DFT results

Calculations on orthorhombic yttrium oxyorthogermanate (Y2GeO5) (#36) (+2% biaxial strain in the (001) plane, other dimensions held) with r2SCAN meta-GGA yield a mean nearest-neighbour distance of 1.969 Å, a minimum first-shell coordination distance d_min of Y of 2.186 Å and a maximum first-shell Y–neighbour separation r_max of 2.455 Å. Calculations on cubic RbK2P (#225) with PBEsol+D3(BJ)-ATM yield a lowest optical phonon frequency at Γ (imaginary shown as negative) of 84.46 cm⁻¹, an average high-frequency dielectric constant of 6.138, a direction-averaged n(0) of 2.478 and a double refraction (ne − no) of 0.000.